r2SCAN+D3(BJ) run on CH₈N₄O₄Te in P-1 finished: electron effective mass = 1.00 electron masses
GGA-PBEsol run on CdF₂ in Pnma, +1% biaxial strain parallel to (010) finished: electron effective mass = 0.33 electron masses; vs experimental value: unstrained CdF2 (Fm-3m): electron mass 0.4 m_e
r2SCAN meta-GGA run on BaLuTe₂Cl in P4/mmm finished: electron effective mass = 0.27 electron masses
rev-vdW-DF2 run on AlB₂N₃ in C2/m, at 1 gigapascals finished: electron effective mass = 0.62 electron masses
r2SCAN meta-GGA run on HgPtF6 in R-3 finished: electron effective mass = 1.90 electron masses
r2SCAN meta-GGA run on CaBi₂ZrO₆ in R3 finished: electron effective mass = 0.93 electron masses
r2SCAN meta-GGA run on Al6Si5 in R-3c finished: electron effective mass = 0.25 electron masses
HSE06 hybrid DFT run on scheelite-type YVO₄ (remark: doubtful) finished: electron effective mass = 2.91 electron masses
TASK run on Zr₃Pt₂NiSi₃ in Imm2, using the Ti₃Pt₂NiSi₃ cell parameters finished: electron effective mass = 0.91 electron masses
r2SCAN+rVV10 run on C₁₀H₁₀At₂N₂Pd in C2/m (remark: doubtful) finished: electron effective mass = 0.47 electron masses
GGA-PBEsol run on Rb₄Ta₃NbO₁₂ in Im-3m finished: electron effective mass = 0.39 electron masses
GGA-PBEsol run on Cu₄Sc₄Se₇S in Imm2 (remark: doubtful) finished: electron effective mass = 1.13 electron masses